GGA-PBEsol predicts that cubic zinc monosulfide (-1.5% uniaxial strain along [111]) (remark: doubtful) has an applied uniaxial stress (σ > 0 for tension) of -1.961 GPa.